DFT results

One impact of a neutral 25 eV Ar atom on Br/Si(100)-(2×1) (two Br per dimer, one on each atom) (incident along the normal, on a line that passes 0.53 Å from Si 2.5 Å below the top and 1.39 Å from Si 3.8 Å below the top, slab at 0 K) was studied in r2SCAN molecular dynamics (remark: not checked against measurements; one trajectory, not a mean), where its number of ruptured substrate bonds in the final configuration equals 0.00.
Within r2SCAN molecular dynamics, one impact of a neutral 6.8 eV Xe atom on clean (111)-oriented platinum surface (incident at 30° from the normal, on a line that passes 0.53 Å from Pt at the top and 0.58 Å from Pt 2.3 Å below the top, slab at 0 K) (remark: not checked against measurements; one trajectory, not a mean) is found to have a number of ruptured substrate bonds in the final configuration of 0.00.
Within r2SCAN molecular dynamics, one impact of a neutral 15 eV Ar atom on bare W(110) (incident along the normal, on a line that passes 0.87 Å from W at the top and 0.84 Å from W 2.1 Å below the top, slab at 0 K) (remark: not checked against measurements; one trajectory, not a mean) is found to have a number of ruptured substrate bonds in the final configuration of 0.00.